Calculated properties

[OFR2] rhombohedral La2Rh3Al (space group #166), neutral La monovacancy, 24-atom cell, chemical potentials of the pure elements (remark: doubtful: it includes the strain energy of another functional's geometry): formation energy = 2.2 eV